ωB97X-D3(BJ) predicts that the gas-phase reaction Si(CH3)3(OCH3) + B(OH)(OSiH3)2 → Si(CH3)3(OB(OSiH3)2) + CH3OH (second reactant: a molecular model of boron's hydroxyl; surface modeled: silica) has an internuclear separation of the reacting Si–O bond in the first reactant of 1.66 Å, a Si–O Mayer bond order in the first reactant (reacting bond) of 1.12, a q$_{Hirshfeld}$(Si) in the first reactant of 0.43 e, a length of the hydrogen–oxygen bond that reacts in the second reactant of 0.96 Å and a Mayer bond order of the reacting H-O bond in the second reactant of 0.91.